DFT results

At the HSE06 level, a Nb2 Ta9(110) slab [C2/m, monoclinic] (8.9 Å thin film) (remark: doubtful: it includes the strain energy of another functional's geometry) shows a surface energy of 2.7 J/m2.